Calculated properties

- Ac3O4I [P4/mmm]: r²SCAN energy separation between the two highest valence bands 0.02 eV
- La10Ge3P3 [P-62m]: r²SCAN atomic volume 28.9 Å³ per atom
- AlGa$_2$Y$_2$ [P4/mbm, No. 127]: r²SCAN color coordinate L* 75, CIELAB a* 1, CIELAB b* -4, C* value in CIELAB color space 4
- ferroelectric colemanite (CaB$_3$O$_4$(OH)$_3$·H$_2$O): HSE06 calculated energy band gap 7.57 eV